{"formula": "near-interface hydrogen interstitial in a-HfO₂/ML-MoS₂", "case": "d = 0.2 Å from interface 1 into a-HfO₂, bonding: 1 O (q = +1), 1 Hf (q = -1)", "xc": "HSE06+D3(BJ)", "remark": "one site in one model", "total spin magnetisation in charge state +1 [Bohr magnetons]": 0.00, "nearest-neighbor distance of the H atom, to O, charge state +1 [Å]": 0.968, "IAO-based partial atomic charge on H at total charge +1 [e]": 0.34}